Computed values

orthorhombic Fr2S3 (#36)
functional: r2SCAN+D3(BJ)-ATM+SOC
formation energy: -1.02 eV/atom